Calculated properties

HISS run on monoclinic HfO₂, (C_O–La_Hf) defect complex, 4-coordinate O site, mean O–Hf bond length 2.20 Å, spin-only moments 1 μB (charge 0) and 0 μB (charge -1) (remark: such values missed their lab check) finished: structural relaxation energy of the q = 0 state from the atomic positions of the q = -1 state = 1.23 eV, Huang–Rhys factor in charge state 0, starting from the geometry of charge state -1 = 32, effective phonon energy at charge 0, 0/-1 configuration coordinate = 33 meV, structural relaxation energy of the q = -1 state from the atomic positions of the q = 0 state = 1.19 eV, Huang–Rhys factor in charge state -1, starting from the geometry of charge state 0 = 33, effective phonon energy at charge -1, 0/-1 configuration coordinate = 31 meV
hybrid DFT (HSE06) run on θ-Al₂O₃, F_O center, on O bonded to 3 Al at 1.79 Å on average, magnetization 0 μB per cell at charge +1 and 1 μB per cell at charge 0, not the lowest-energy form at charge +1 (remark: one charge is never the lowest (negative U); such values missed their lab check) finished: structural relaxation energy of the q = +1 state from the atomic positions of the q = 0 state = 2.72 eV, Huang–Rhys factor in charge state +1, starting from the geometry of charge state 0 = 56, effective phonon energy at charge +1, +1/0 configuration coordinate = 44 meV, effective phonon energy at charge 0, +1/0 configuration coordinate = 54 meV, PL FWHM (0 K, hole capture, initial charge 0) = 0.89 eV
DFT (r2SCAN) run on GaN, (Mn_Ga–Va_N) defect complex, N↑ − N↓ equivalent to 5 μB at q = 0 and 4 μB at q = -1 (remark: such values missed their lab check) finished: structural relaxation energy of the q = 0 state from the atomic positions of the q = -1 state = 0.67 eV, Huang–Rhys factor in charge state 0, starting from the geometry of charge state -1 = 24, effective phonon energy at charge 0, 0/-1 configuration coordinate = 24 meV, structural relaxation energy of the q = -1 state from the atomic positions of the q = 0 state = 0.65 eV, Huang–Rhys factor in charge state -1, starting from the geometry of charge state 0 = 21, effective phonon energy at charge -1, 0/-1 configuration coordinate = 26 meV
DFT (r2SCAN) run on Si, (Au_Si–Sb_Si) defect complex, N↑ − N↓ equivalent to 2 μB at q = 0 and 1 μB at q = -1 (remark: the spin is unsure; from an extrapolated curve; such values missed their lab check) finished: structural relaxation energy of the q = -1 state from the atomic positions of the q = 0 state = 0.13 eV, Huang–Rhys factor in charge state -1, starting from the geometry of charge state 0 = 10